First-principles data

Task: estimate the SCAN+rVV10 result for Hf2Ti2MoIr3 [I-4m2] (+1% biaxial strain in the (001) plane) (remark: doubtful: the average over energy may be far from the value at the Fermi level itself, and can even change the other way).
Answer: density of states within about 0.2 eV of the Fermi level 0.412 states/eV per atom

Task: estimate the r²SCAN+rVV10 result for Ti6NiAl [Pm-3] (+1% biaxial strain in the (001) plane).
Answer: density of states within about 0.2 eV of the Fermi level 1.256 states/eV per atom, energy relative to the unstrained cell 1.936 meV/atom and mean in-plane stress, positive in tension 2.098 GPa

Task: estimate the r²SCAN+rVV10 result for TiPt2Al5 [I4/mmm].
Answer: density of states within about 0.2 eV of the Fermi level 0.285 states/eV per atom

Task: estimate the AM05 result for FePd2Ni5 [I4/mmm] (at 6 GPa).
Answer: density of states within about 0.2 eV of the Fermi level 0.910 states/eV per atom, spin polarisation near the Fermi level -57.53 % and largest spin moment on one atom 2.800 μB

Task: estimate the HSE result for FeCo2Rh [I-4m2].
Answer: density of states within about 0.2 eV of the Fermi level 0.341 states/eV per atom, spin polarisation near the Fermi level -36.10 % and largest spin moment on one atom 3.343 μB

Task: estimate the LDA result for Mo3S2Te4 [P3m1] (on the lattice of Sn3S2Te4).
Answer: density of states within about 0.2 eV of the Fermi level 0.943 states/eV per atom, spin polarisation near the Fermi level 9.25 % and largest spin moment on one atom 1.781 μB

Q: What does rev-vdW-DF2 give for HfTaSe4 [P-3m1] (on the lattice of TaPtSe4)?
A: The density of states within about 0.2 eV of the Fermi level is 0.431 states/eV per atom.

Task: estimate the AM05 result for gamma''-NbNi3 (+1.5% biaxial strain in the (001) plane, other dimensions held).
Answer: density of states within about 0.2 eV of the Fermi level 0.442 states/eV per atom and mean Fermi velocity 3.875 10⁵ m/s

Q: What does r²SCAN give for Pd3Co2 [Cmmm]?
A: The density of states within about 0.2 eV of the Fermi level is 0.720 states/eV per atom, the spin polarisation near the Fermi level is -66.96 % and the largest spin moment on one atom is 2.211 μB.

Q: What does M06-SX give for Cd2LaInSi [I4mm] (on the lattice of Mg2LaInSi)?
A: The density of states within about 0.2 eV of the Fermi level is 0.406 states/eV per atom.

Q: What does HSE give for W3Si2 [P4/mbm] (-2% biaxial strain in the (001) plane)?
A: The density of states within about 0.2 eV of the Fermi level is 0.369 states/eV per atom and the mean in-plane stress, positive in tension is -7.323 GPa.

Q: What does HSEsol give for PdAu5Zn4 [Cmmm] (on the lattice of PdAu5Cu4)?
A: The density of states within about 0.2 eV of the Fermi level is 0.236 states/eV per atom.